First-principles data

compound; space group; system; method; remark; defect formation energy with EF halfway between the VBM and CBM [eV]; favoured charge state with the Fermi energy at the middle of the band gap [e]
HfZrO4; Cmmm; Ba on Hf's site, with the pure elements as reservoirs; rev-vdW-DF2 with HSE06 band edges; "not converged with the cell's size; not checked against measurements"; 5.44; -2
ordered Mg0.5Zn0.5Se; P-4m2, no. 115; Bi_Se, ordered alloy, elemental reference states for all atomic chemical potentials; r2SCAN+rVV10 with HSE06 band edges; not checked against measurements; 3.57; 0.00